DFT results

When hexagonal Cu<sub>6</sub>ZnSi (space group P-6m2) is calculated with r²SCAN, the absorption of a small sphere in water (400 to 700 nm) is 23 μm²/μm³ and the absorption of a small sphere in water (700 to 1350 nm) is 2.1 μm²/μm³. We ran r²SCAN on tetragonal MoCoNi<sub>2</sub> (space group I-4m2) and found that its absorption of a small sphere in water (400 to 700 nm) is 6.5 μm²/μm³ and its absorption of a small sphere in water (700 to 1350 nm) is 2.7 μm²/μm³. We ran r²SCAN on tetragonal MgIn<sub>3</sub> (space group P4/mmm) and found that its absorption of a small sphere in water (400 to 700 nm) is 3.9 μm²/μm³ and its absorption of a small sphere in water (700 to 1350 nm) is 0.95 μm²/μm³. When hexagonal Ni<sub>6</sub>Sn<sub>2</sub>P (space group P-62m) is calculated with r²SCAN, the absorption of a small sphere in water (400 to 700 nm) is 18 μm²/μm³ and the absorption of a small sphere in water (700 to 1350 nm) is 3.4 μm²/μm³.